Computed values

[PET-OMAD-S (machine-learned potential)] (100) Zr4TiIn3 surface (I4/mmm), 4.3 Å film: surface energy γ = 1.4 J/m2
[GGA-PBEsol] (11-20) IrRh2CoAl4 surface (R-3m), 10.4 Å film: surface energy γ = 2.2 J/m2
[DFT-LDA] (010) NiAgIn2 surface (Imm2), 10.8 Å film (remark: doubtful: it includes the strain energy of another functional's geometry): surface energy γ = 1.1 J/m2
[PET-MAD-S 1.6 (machine-learned potential)] (11-20) In3GaP2Sb2 surface (R3m), 4.3 Å film: surface energy γ = 0.5 J/m2
[GGA-PBEsol] Ga3AlPAs3 (P3m1), (11-20) surface, 7.9 Å film: surface energy γ = 0.7 J/m2
[r²SCAN+SOC] (0001) Pt3Te8 surface (R-3), 3.6 Å film (remark: doubtful: it includes the strain energy of another functional's geometry): surface energy γ = 0.3 J/m2
[HSE] (100) Ag2Sn surface (I4/mmm), 9.1 Å film (remark: doubtful: it includes the strain energy of another functional's geometry): surface energy γ = 0.6 J/m2
[PET-MAD-S 1.6 (machine-learned potential)] (001) MgB2C2 surface (Pnnm), 9.7 Å film: surface energy γ = 2.7 J/m2
[BLYP] (110) CuAu5Sn4 surface (I4), 11.8 Å film (remark: doubtful: it includes the strain energy of another functional's geometry): surface energy γ = 0.3 J/m2
[GGA-PBEsol] (100) Ba2As surface (I4/mmm), 12.3 Å film: surface energy γ = 0.4 J/m2
[r²SCAN] Pd3Cu (P63/mmc), (0001) surface, 11.1 Å film: surface energy γ = 1.5 J/m2
[WC] (010) Sr3In4Ge2 surface (C2/m), 4.6 Å film (remark: doubtful: it includes the strain energy of another functional's geometry): surface energy γ = 0.8 J/m2
[r²SCAN+rVV10+SOC] (101) LuPb2 surface (I4/mmm), 3.6 Å film: surface energy γ = 0.7 J/m2
[r²SCAN] (001) cubic RuSe2 surface, 9.0 Å film: surface energy γ = 1.1 J/m2
[PET-MAD-S 1.6 (machine-learned potential)] Cd5SSe2Te2 (Cm), (010) surface, 8.8 Å film: surface energy γ = 0.3 J/m2
[r²SCAN] (001) Ag2TeO3 surface (P21/c), 3.6 Å film: surface energy γ = 0.3 J/m2